Calculated properties

| compound | symmetry | system | theory | smallest direct energy gap from single-shot GW with r²SCAN orbitals and eigenvalues [eV] | energy difference between the lowest direct and fundamental quasiparticle gaps (G₀W₀, r²SCAN starting point) [eV] |
|---|---|---|---|---|---|
| triclinic NaLiLu2(NO3)8 | P1 | - | G0W0@r²SCAN | 7.45 | 0.00 |
| trigonal Ca2SnI3 | P3m1 | start: r²SCAN | G0W0@r²SCAN | 1.84 | 0.10 |
| trigonal YbHgCl2 | P-3m1 | start: r²SCAN | G0W0@r²SCAN | 1.32 | 0.00 |
| Cs5Li3Al6TiF30 | Cm | - | G0W0@r²SCAN | 6.41 | 0.01 |